Ba0.5Sr0.5Zr0.5Ge0.5O3/Sr0.5Pb0.5HfO3 heterojunction, coherently strained to (001)-oriented Sr0.5Pb0.5HfO3
functional: a dielectric-dependent hybrid + SOC
VBO (first layer relative to the second layer): -0.971 eV
calculated bandgap of the first layer: 6.021 eV
calculated bandgap of the second layer: 4.271 eV

LaAlO3/Y0.5Bi0.5AlO3 heterojunction, coherently strained to (001)-oriented LaAlO3
functional: a dielectric-dependent hybrid + SOC
VBO (first layer relative to the second layer): -1.031 eV
calculated bandgap of the first layer: 5.680 eV
calculated bandgap of the second layer: 4.260 eV

β-Ga2O3/β-Al0.25Ga1.75O3 heterojunction, coherently strained to (001)-oriented β-AlGaO3
functional: a dielectric-dependent hybrid + SOC
remark: this method failed a lab check: barrier for holes
VBO (first layer relative to the second layer): -0.002 eV

PbSn0.75Ti0.25O3/CaZrO3 on LaInO3(001)
functional: a dielectric-dependent hybrid + SOC
VBO (first layer relative to the second layer): 0.876 eV
calculated bandgap of the first layer: 3.311 eV
calculated bandgap of the second layer: 5.945 eV